With HSE06 ΔSCF on r²SCAN+rVV10 geometries, we obtain for a Cl atom (bonded to Mo, and to Hf of the surface) of intact adsorbed MoO2Cl2 on hydroxylated m-HfO2(-111) with terminal and bridging OH coverages of 2.3 and 2.3 nm⁻² (coverage 0.76 per nm²) (remark: not checked against measurements) a core-level Cl 2p3/2 binding-energy shift (relative to Cl bonded to Mo in gaseous MoO2Cl2) of -2.81 eV. With PBEsol ΔSCF on r²SCAN+rVV10 geometries, we obtain for a C atom (in C12H15Hf; bonded to 3 H and C; one of 2 alike) of the adsorbed product of the step O-Hf(MeCp)2(OMe)* → O-HfH(MeCp)2* + H2C=O (earlier: Hf(MeCp)2Me(OMe) binds at O-H and loses Me as CH4) on α-cristobalite SiO2(101) surface with 4.9 single silanol groups per nm² (coverage 0.61 per nm²) (remark: not checked against measurements; the product may have lower forms) a core-level C 1s binding-energy shift (relative to C bonded to 3 H and C in gaseous Hf(MeCp)2Me(OMe)) of 0.13 eV. Calculations on CrB-type ZrAl (space group Cmcm) with rev-vdW-DF2 yield a shortest Al-Al distance of 2.646 Å, a shortest Al-Zr distance of 2.883 Å and a shortest Zr-Zr distance of 3.347 Å. Calculations on the gas-phase EI fragmentation pathway MoCl3 + e⁻ → MoCl2 + Cl⁺ + 2e⁻ with PBE0-D3(BJ)//ωB97X-D3(BJ) (remark: not checked against measurements) yield a thermochemical threshold energy at 0 K of 16.92 eV. With ωB97M(2)//PBE0-D3(BJ), we obtain for the gas-phase reaction AsH2(NHtBu) → AsH2(NH2) + Me2C=CH2 (remark: not checked against measurements) an activation enthalpy at 298 K (one step) of 285.1 kJ/mol. With optB88-vdW//rev-vdW-DF2, we obtain for Ru(cyclo[C(CHCH3)CHCHCHCHCH])(chd) adsorbed on Ru(10-11) (chd: 1,3-cyclohexadiene) (remark: the same calculation in rev-vdW-DF2 missed its lab check) a formation energy (against Ru(s), CH4(g) and H2(g)) of 10.02 eV. With r²SCAN+rVV10, we obtain for ZnEt2 adsorbed on bare monoclinic ZrO2(-111) (coverage 0.75 per nm², intact) a net Bader charge on the adsorbate of 0.00 e and a vacuum level shift on adsorption of -0.22 eV. Calculations on the first intermediate in the aqueous cleavage of the Si-N bond of SiF3-NHSiH3 (a cluster model of silicon nitride) by OH⁻ with N(CH3)4⁺ (3 further explicit waters, etchant at 1 mol/L, its parts already together, associative path; at this point: adduct) with ωB97M-V/SMD//B3LYP-D4 yield a Si-N Wiberg bond order (bond to the leaving group) of 0.74, an intrinsic atomic orbital charge on the central Si of 1.95 e, an intrinsic atomic orbital charge on the leaving N of -1.19 e and a Si-O Wiberg bond order (new bond) of 0.69. Calculations on the reaction SiCH3* + H* → CH4* + Si* on Si-terminated tetragonal MoSi2(112) with rev-vdW-DF2 (remark: this method missed its lab check; the surface itself rearranges) yield an activation barrier from the separately adsorbed reactants of 2.17 eV. With r²SCAN+rVV10//rev-vdW-DF2, we obtain for the transfer of one hydrogen atom from adsorbed CH3OH to the Mo/N-terminated β-Mo2N(001) surface to leave adsorbed CH3O (remark: the same calculation in rev-vdW-DF2 missed its lab check) an activation barrier from the adsorbed reactant of 0.55 eV and an energy of the transition state relative to the gas-phase reactant of -0.54 eV. With r²SCAN+rVV10, we obtain for a single Al atom on free-standing monolayer 1H-MoS2 doped with O at both S sites of one column (where it lands, in a periodic sheet of 81 atoms) (remark: the spin state depends on the k-mesh) a highest filled level relative to the vacuum (on the atom's side) of -4.47 eV and a lowest empty level relative to the vacuum (on the atom's side) of -4.37 eV. Calculations on an In atom (bonded to 5 O and 1 H; to 6 O without the defect; 1.91 Å from the defect) at an O vacancy holding one H (charge -1; as H on metal; the missing O was bonded to 2 In and 1 Zn; nearest metals In at 1.6 Å, In at 2.1 Å, In at 2.2 Å, Zn at 2.6 Å and Zn at 3.1 Å) in amorphous In-Ga-Zn oxide (In:Ga:Zn = 3:1:1) with r2SCAN meta-GGA (remark: not checked against measurements; a learned potential made the glass; it may ionize in a larger cell; metals trap two of the electrons, and in HSE06 such forms are almost never as stable as charge +1; without the cell's charged background, about 0.2 eV higher per unit of positive charge; with the core hole its sign may differ) yield an initial-state In 1s binding-energy shift (relative to its element's mean in the defect-free film) of 0.24 eV and an initial-state In 1s binding-energy shift (relative to the same atom without the defect) of 0.31 eV. Calculations on pyridine adsorbed on bare Si(100), with buckled dimers (p(2×2)) (coverage 0.85 per nm², intact) with r²SCAN+rVV10 yield a deformation energy of the surface of 0.26 eV, a deformation energy of the adsorbate of 0.05 eV, an interaction energy of the deformed adsorbate and surface of -2.30 eV and a nonlocal dispersion term of the adsorption energy of -0.29 eV. With r²SCAN+rVV10//rev-vdW-DF2, we obtain for the surface reaction IrF6* + B* ⟶ IrF5* + BF* on the Ir(111) slab (remark: this method puts whole depositions too far uphill) a reaction energy (each species adsorbed separately) of -2.90 eV. Calculations on the reaction Ta-O + NH3 → Ta-NH2 + H-O of one molecule with one Ta-O bond in Ta2O5 glass (at one 2.02 Å bond picked as typical, with the attacked Ta bonded to 6 O, and the leaving O to 2 Ta at an angle of 167° to the bond) with transition-state theory on r²SCAN+rVV10 (remark: not checked against measurements; a learned potential made the glass; other bonds change too; may be several orders of magnitude too high; the search is unsure in glasses with a metal; includes the molecule's move from another atom, where it may react more easily; rough, as the saddle's unstable mode wasn't resolved; the attacked bond doesn't fully break; a higher saddle may lie on the way; no tunnelling or back reaction) yield a log10 of the rate constant in s⁻¹ (once the molecule is beside the bond, 25 °C) of -31.1. Calculations on an O vacancy with added 2 F near the interface of amorphous HfO2 on amorphous InGaZn4O7 (1.8 Å into the amorphous InGaZn4O7 from interface 1) with HISS (remark: one site in one model; shallow levels aren't counted) yield a stable charge across the gap of amorphous InGaZn4O7 of 0.00 e.